Calculated properties

the reaction Al(hfac)I* → Al(hfac)* + I* on Al/Cu-terminated η2-CuAl(001) (axes b < c < a) (hfac: hexafluoroacetylacetonate) was studied in RPBE//rev-vdW-DF2 (remark: this method puts whole depositions too far uphill), where its ΔE_rxn (species adsorbed separately) equals 0.41 eV.
the cleavage of adsorbed SiH3Cl to adsorbed SiH2Cl plus adsorbed H on Ru/Si-terminated CsCl-type RuSi(110) precovered to 3.1 PF3 per nm² (surface cell area 0.97 nm²) was studied in rev-vdW-DF2 (remark: not checked against measurements; it may split as it lands), where its ΔE_rxn (species adsorbed separately) equals -0.18 eV.
the reaction AlHF* → AlF* + H* on Pt(111) was studied in rev-vdW-DF2 (remark: this method puts whole depositions too far uphill), where its ΔE_rxn (species adsorbed separately) equals -1.45 eV.
the reaction Ti(CH3CH(CH3)O)* → Ti(CH3CH(CH2)O)* + H* on Si/Ti-terminated Ti5Si3(0001) was studied in RPBE//rev-vdW-DF2 (remark: this method puts whole depositions too far uphill; the program warned about an electronic state), where its ΔE_rxn (species adsorbed separately) equals -1.02 eV.